Simulation summary

gaseous Rh(NH3)⁻ (triplet, anion of: amminerhodium) was studied in ωB97X-D3(BJ) (remark: more diffuse functions might bind the anion more; the ion is at best metastable), where its Rh–N distance equals 2.248 Å.
Within ωB97X-D3(BJ), the gas-phase protolysis Rh(CH2CHCH2)3 + N2H4 → Rh(CH2CHCH2)2(NH2NH) + CH3CHCH2 is found to have a Rh-N distance (new bond, first product) of 2.05 Å, a first-product Mayer bond order for the newly created Rh–N bond of 1.20, a Hirshfeld partial charge on the Rh atom of the first product of 0.39 e, an interatomic distance R(H-C) of the newly created bond in the second product of 1.10 Å and a MBO of the newly formed H–C bond in product 2 of 0.96.
Within ωB97X-D3(BJ), gaseous Rh(NH2)(OAc)2⁺ (doublet, cation of: bis(acetato)(amido)rhodium) is found to have a Rh–N distance of 1.824 Å, a minimum Rh–O distance between central atom and ligand of 2.012 Å, a longest Rh(center)–O(ligand) distance of 2.026 Å, a smallest angle subtended at rhodium by its nitrogen and oxygen neighbours of 91 deg, a max. bond angle N-Rh-O of 95 deg and a smallest ∠(O–Rh–O) of 64 deg.
the gas-phase metathesis of Rh(CH2CHCH2)(CO)2 with SiH3N(CH3)2 to form Rh(N(CH3)2)(CO)2 and SiH3CH2CHCH2 was studied in ωB97X-D3(BJ), where its Rh-N distance (new bond, first product) equals 1.91 Å, its first-product Mayer bond order for the newly created Rh–N bond equals 0.80, its Hirshfeld partial charge on the Rh atom of the first product equals 0.22 e, its interatomic distance R(Si-C) of the newly created bond in the second product equals 1.88 Å, its MBO of the newly formed Si–C bond in product 2 equals 1.03 and its Hirshfeld charge of the silicon atom in the second product equals 0.31 e.
Within ωB97X-D3(BJ), an intermediate of the gas-phase ligand exchange Rh(Me-amd)(CO)2 + BH3 → RhH(CO)2 + BH2N(C(CH3)(NCH3))(CH3) (singlet, with both the old and the new bonds; Me-amd: N,N'-dimethylacetamidinate) is found to have a length of the Rh–N bond that is cleaved in the reaction of 2.06 Å, a Mayer bond order of the Rh–N bond broken in the reaction of 0.38, a length of the B–H bond that is cleaved in the reaction of 1.29 Å, a Mayer bond order of the B–H bond broken in the reaction of 0.71, a rhodium–hydrogen distance for the bond that the reaction forms of 1.88 Å and a MBO of the Rh–H bond that forms in the reaction of 0.27.